DFT results

Task: estimate the r²SCAN result for Mn impurity at the (11-23) symmetric tilt boundary with [1-100] tilt axis in hexagonal close-packed Ru (substituting for Ru 0.6 Å from the boundary plane, one solute atom per 0.83 nm²) (remark: this method missed its lab check).
Answer: energy change on moving the solute from a substitutional site in bulk Ru to the segregation site -0.43 eV